Simulation summary

| Formula | Space group | Method | vL (polycrystal) [km s⁻¹] | vt (polycrystal) [km s⁻¹] | θD from the mean sound velocity [K] |
|---|---|---|---|---|---|
| B4N3P | Cm | DFT-PBEsol | 13.89 | 8.925 | 1509 |
| Al3Cu2Ni | Imma | DFT (r2SCAN) | 6.606 | 3.781 | 513.4 |